## H2PbFe2As2O10 [C2/m], -2% biaxial strain in the (100) plane
PBE results
spin polarisation in the vicinity of the Fermi level: -19.84 %
highest spin magnetic moment among all atomic sites: 3.772 μ_B
average in-plane stress (tensile positive): -3.196 GPa

## Ti3Co3Ge2Si [P-62m]
SCAN results
spin polarisation in the vicinity of the Fermi level: 8.39 %
highest spin magnetic moment among all atomic sites: 0.591 μ_B

## LaCeH6 [R-3m]
PBE results
spin polarisation in the vicinity of the Fermi level: 99.14 %
highest spin magnetic moment among all atomic sites: 0.941 μ_B

## V3SSe2Te3, 2D sheet
rev-vdW-DF2 results
spin polarisation in the vicinity of the Fermi level: 7.42 %
highest spin magnetic moment among all atomic sites: 0.981 μ_B

## VSn2S6 [P-3m1]
LDA results
spin polarisation in the vicinity of the Fermi level: 83.64 %
highest spin magnetic moment among all atomic sites: 1.012 μ_B

## MoTiPb2O6 [Fm-3m], cell parameters taken from Ba2TiMoO6
r2SCAN results
remark: doubtful
spin polarisation in the vicinity of the Fermi level: 86.37 %
highest spin magnetic moment among all atomic sites: 1.450 μ_B

## Ru2TaBa3O9 [P4/mmm]
PBE results
remark: not the ground state
spin polarisation in the vicinity of the Fermi level: -24.30 %

## Mg2Cu3O5 [Imm2]
PBEsol results
spin polarisation in the vicinity of the Fermi level: 3.60 %
highest spin magnetic moment among all atomic sites: 0.549 μ_B